Simulation summary

1. MgO (Fm-3m), F on O's site next to Sc on Mg's site, charge +1, spin 1/2, about C2v symmetry, nucleus: Mg with 6 O at 2.10 to 2.13 Å, 2.97 Å from the atom with the most spin, mean of 2 alike: PBEsol on HSE06 geometries quadrupole coupling eQVzz/h of ²⁵Mg 1.29 MHz, net spin on the atom (in its Voronoi cell) 0.010 electrons